Simulation summary

Nd<sub>4</sub>Ti<sub>4</sub>O<sub>9</sub>Se<sub>5</sub> (P4/mmm, tetragonal); a learned potential, harmonic, on a structure that the potential relaxed and DFT didn't; lowest optical phonon at Γ (negative if imaginary) by a learned potential 29 cm⁻¹; highest phonon at Γ without the LO shift by a learned potential 878 cm⁻¹; lowest phonon among the waves that double the cell (negative if imaginary) by a learned potential 16 cm⁻¹; most imaginary phonon (negative, or 0 if there is none) by a learned potential 0 cm⁻¹; top of the phonon spectrum by a learned potential 898 cm⁻¹; mean phonon frequency by a learned potential 268 cm⁻¹